| compound | space group | theory | remark | CBM effective mass [m_e] |
|---|---|---|---|---|
| rhombohedral NaGaIn2Cl6 | R-3, #148 | rev-vdW-DF2 | - | 0.73 |
| orthorhombic BaSO4 | Cmcm, #63 | DFT (PBEsol) | - | 0.50 |
| monoclinic Ba2SrCaSe4 | P2/m, #10 | DFT (PBEsol) | doubtful | 0.40 |
| monoclinic Ba2Ag2Bi2SeS5 | Pm, #6 | SCAN+rVV10 | - | 0.35 |